First-principles data

AuPtPdFe in P4mm was studied in DFT-r2SCAN, where its g(E$_F$) equals 0.46 per eV per atom.
Within DFT-r2SCAN, Cu$_4$HfSc$_2$Ge$_4$ in Immm is found to have a g(E$_F$) of 0.25 per eV per atom.
Within DFT-r2SCAN, Cr3Co3B8 in Pmm2 is found to have a g(E$_F$) of 0.38 per eV per atom.
In$_4$PtY in Cmcm was studied in DFT-r2SCAN, where its g(E$_F$) equals 0.23 per eV per atom.
Within DFT-r2SCAN, ScNi5B2 in Immm is found to have a g(E$_F$) of 0.57 per eV per atom.
Within DFT-r2SCAN, Al$_3$Ga$_2$Zn$_2$ in P$\bar{1}$ is found to have a g(E$_F$) of 0.34 per eV per atom.
Within DFT-r2SCAN, Sc$_2$CuSe$_4$ in Fd$\bar{3}$m is found to have a g(E$_F$) of 0.38 per eV per atom.
La6SiSb2S3 in C2/m was studied in r²SCAN+rVV10, where its g(E$_F$) equals 0.36 per eV per atom.
Rh$_5$V$_2$Si in Pbam was studied in DFT-r2SCAN, where its g(E$_F$) equals 0.76 per eV per atom.
Al$_5$Mn$_2$Ti in I4/mmm was studied in DFT-r2SCAN, where its g(E$_F$) equals 0.28 per eV per atom.
BaPd4Ag8 in I4/mmm was studied in DFT-r2SCAN, where its g(E$_F$) equals 0.29 per eV per atom.
Within DFT-r2SCAN, La2Au4ZnGe3 in P-4m2 is found to have a g(E$_F$) of 0.36 per eV per atom.